DFT results

Formula & Space group & System & Theory & Remark & Formation energy with the Fermi level at midgap [eV] \\
\hline
lanthanum borogermanate & #144 & F dopant on an O site, 3a site (0.55, 0.39, 0.66), most favorable growth conditions for the defect & r2SCAN with HSE06 band edges & - & 0.95 \\
ordered CuGaTe$_{0.5}$S$_{1.5}$ & #5 & F dopant on a Te site, at the defect's most favorable μ limit & r2SCAN with HSE06 band edges & - & 1.39 \\
Ge5Si11 & P1 & Ga on Ge's site, site 1a at 0.49 0.43 0.69, in the growth that favours it most & r2SCAN with HSE06 band edges & - & 0.16 \\
BaCuScTe2Se & Cmcm & interstitial H, in the growth that favours it most & r2SCAN+rVV10 with HSE06 band edges & further charges may be stable & 1.94 \\
lithium orthogermanate & #63 & interstitial O, at the defect's most favorable μ limit & r2SCAN with HSE06 band edges & further charges may be stable & 2.79 \\
black phosphorus & #64 & substitutional O atom, at the defect's most favorable μ limit & r2SCAN+rVV10 with HSE06 band edges & - & 2.07 \\
LiVO$_{2}$(TeO$_{3}$) & #19 & Li-site vacancy, at the defect's most favorable μ limit & r2SCAN with HSE06 band edges & - & 0.90 \\
Sr$_{2}$Si$_{2}$Se$_{5}$ & #14 & O dopant on a Se site, Wyckoff position 4e (0.09, 0.08, 0.94), at the chemical potential limit most favorable to the defect & r2SCAN+rVV10 with HSE06 band edges & - & 0.98 \\
brannerite-type magnesium metavanadate & - & F dopant on an O site, 4i site, fractional coordinates 0.35, 0, 0.89, growth regime where this defect forms most readily & r2SCAN with HSE06 band edges & - & -0.03 \\
rhombohedral molybdenum disulphide & - & O dopant on a S site, 3a site (0, 0, 0.25), most favorable growth conditions for the defect & r2SCAN+rVV10 with HSE06 band edges & - & 0.47 \\
Sr$_{4}$Cu$_{2}$O$_{7}$ & #14 & Ni dopant on a Cu site, in equilibrium with the competing phases the host would decompose into & r2SCAN with HSE06 band edges & further charges may be stable & 0.40 \\
HgCdTeSe & R3m & interstitial H, in the growth that favours it most & r2SCAN+rVV10 with HSE06 band edges & - & 1.21 \\